{"compound": "gas-phase dissociative electron attachment e⁻ + Si(CH2tBu)Cl3 → Si(CH2tBu)Cl2 + Cl⁻", "method": "CCSD(T)//ωB97X-D3(BJ)", "remark": "not checked against measurements", "thermodynamic energy threshold E_thr at 0 K [eV]": 1.22}
{"compound": "gas-phase ion-pair formation e⁻ + Mg(NH2)(OtBu) → Mg(NH2)⁻ + OtBu⁺ (rearranged) + e⁻", "method": "CCSD(T)//ωB97X-D3(BJ)", "remark": "not checked against measurements", "thermodynamic energy threshold E_thr at 0 K [eV]": 9.18}